Computed values

Al$_{2}$C$_{2}$La in P$\bar{3}$m1 / DFT (r2SCAN) / width of the hyperbolic region 1.01 eV / mean imaginary part of the interband dielectric function from 800 to 2500 nm 1.3
Ge$_{3}$IrV$_{12}$ in Pmmm / DFT (r2SCAN) / width of the hyperbolic region 0.00 eV / mean imaginary part of the interband dielectric function from 800 to 2500 nm 60
CuNi$_{2}$Y in R$\bar{3}$m / DFT (r2SCAN) / width of the hyperbolic region 0.00 eV / mean imaginary part of the interband dielectric function from 800 to 2500 nm 35
PtRhSr$_{6}$ in P$\bar{3}$1c / DFT (r2SCAN) / width of the hyperbolic region 0.00 eV / mean imaginary part of the interband dielectric function from 800 to 2500 nm 27
BLa$_{2}$Pt$_{6}$Si in I4mm / DFT (r2SCAN) / width of the hyperbolic region 0.00 eV / mean imaginary part of the interband dielectric function from 800 to 2500 nm 28
HfPtZn$_{2}$ in Cmcm / DFT (r2SCAN) / width of the hyperbolic region 0.00 eV / mean imaginary part of the interband dielectric function from 800 to 2500 nm 41
AlGa$_{2}$Pt$_{5}$ in Pbam / DFT (r2SCAN) / width of the hyperbolic region 0.00 eV / mean imaginary part of the interband dielectric function from 800 to 2500 nm 38
TiAu4Zn5 in P4/mmm / DFT (r2SCAN) / width of the hyperbolic region 0.00 eV / mean imaginary part of the interband dielectric function from 800 to 2500 nm 46
In$_{2}$La$_{12}$Ru$_{3}$ in I4/mmm / DFT (r2SCAN) / width of the hyperbolic region 0.00 eV / mean imaginary part of the interband dielectric function from 800 to 2500 nm 45
Ho$_{5}$Ir$_{3}$ in P6$_{3}$/mcm / DFT (r2SCAN) / width of the hyperbolic region 0.00 eV / mean imaginary part of the interband dielectric function from 800 to 2500 nm 43
AgGa$_{3}$Sr$_{2}$Zn$_{4}$ in P$\bar{4}$m2 / DFT (r2SCAN) / width of the hyperbolic region 0.00 eV / mean imaginary part of the interband dielectric function from 800 to 2500 nm 35
Au$_{6}$Ca$_{2}$Si$_{3}$ in P$\bar{6}$2m / DFT (r2SCAN) / width of the hyperbolic region 0.00 eV / mean imaginary part of the interband dielectric function from 800 to 2500 nm 35
AgCa$_{3}$Pd$_{8}$ in R3m / DFT (r2SCAN) / width of the hyperbolic region 0.00 eV / mean imaginary part of the interband dielectric function from 800 to 2500 nm 40
Ca$_{2}$GaNi$_{4}$P$_{3}$ in P$\bar{4}$m2 / DFT (r2SCAN) / width of the hyperbolic region 0.00 eV / mean imaginary part of the interband dielectric function from 800 to 2500 nm 25
Cu$_{5}$GaLa$_{2}$ in Cmcm / DFT (r2SCAN) / width of the hyperbolic region 0.00 eV / mean imaginary part of the interband dielectric function from 800 to 2500 nm 46
Cu$_{6}$SiZn$_{2}$ in C2/m / DFT (r2SCAN) / width of the hyperbolic region 0.00 eV / mean imaginary part of the interband dielectric function from 800 to 2500 nm 31